First-principles data

At the r2SCAN meta-GGA level, the (10-14) surface of rhombohedral thallium bismuth selenide in R-3m shows a surface energy γ of 0.24 J m⁻². At the r2SCAN+rVV10 level, the (111) surface of tetragonal ZrMoAl6 in P4/mmm shows a surface energy γ of 1.83 J m⁻².